Computed values

ordered In0.5Ga0.5P0.5As0.5 (space group P3m1, No. 156), neutral In-site vacancy (V_In) (next to 4 As), supercell size: 36 atoms; PBE; average outward breathing displacement of the defect's nearest neighbours -0.410 Å; maximum host-atom displacement 0.466 Å
VTiTaC3 (space group I4mm); PET-OMAD-S (machine-learned potential); enthalpy of formation -0.73 eV per atom
sinoite (disilicon dinitride oxide), (010) facet, 5.5 Å thick film; PBE; ionization potential (IP) 6.36 eV
phenacite-type germanium nitride(0001) surface, 7.7 Å thick film; HSE06@PBE; E_vac − E_CBM 4.73 eV
orthorhombic strontium stannate(001) surface (space group Pnma, No. 62), 8.7 Å thick film; PBE; E_vac − E_CBM 4.70 eV
C6 Ge1 Pb1 Si6 Sn2 (space group Pm, No. 6), 2D form, 2-layer stack; PBEsol (remark: doubtful); work function 3.77 eV
Zr2Al (space group I4/mcm), neutral Al vacancy, 24-atom cell; PBE; average outward breathing displacement of the defect's nearest neighbours 0.000 Å; maximum host-atom displacement 0.031 Å
InGa2Al3As6 (space group P1), C substituting for As (site 4 of 6), 1 in 12; PBE; unit-cell parameter a 4.021 Å; cell parameter along the b axis 6.988 Å; lattice parameter c 10.77 Å; average nearest-neighbor distance at the 4-coordinate dopant site 2.117 Å; volume change per atom -4.936 %
Hf1 N3 Zr2 (space group I4/mmm, No. 139), Pb at the Hf position (Pb_Hf), substituted fraction x = 1/5; r²SCAN; density of electronic states g(E) within roughly 0.4 eV on either side of the Fermi level 0.303 states/eV per atom
4H-zinc selenide(10-10) surface, 10.3 Å thick film; LDA; E_vac − E_CBM 4.50 eV [measured: ZnSe (F-43m): electron affinity = 4.09 eV (300 K)]
MgCdO2 (space group P4/mmm), (110) surface, 4.6 Å film; HSE06@PBE; ionization potential (IP) 5.38 eV
C1 N1 Zr3 (space group R3c, No. 161); PBE; density of electronic states g(E) within roughly 0.4 eV on either side of the Fermi level 0.612 states/eV per atom
N1 O1 Ti1 Zr1 (space group R3m, No. 160), neutral Ti-site vacancy (V_Ti), 28-atom supercell, referenced to the pure elements; PBEsol; defect formation enthalpy ΔHf 1.28 eV
Cd1 K2 Se4 Si1(100) surface (space group I-4, No. 82), 7.5 Å thick film; r²SCAN (remark: doubtful: it includes the strain energy of another functional's geometry); surface energy σ 0.24 J m-2
L10 MnGa (space group P4/mmm, No. 123); PBEsol (remark: doubtful: it includes the strain energy of another functional's geometry); enthalpy of formation -0.13 eV per atom
ordered Hf0.5Zr0.5N (space group P-6m2, No. 187), F at the N position (F_N), substituted fraction x = 1/18; LDA; substitution energy 0.67 eV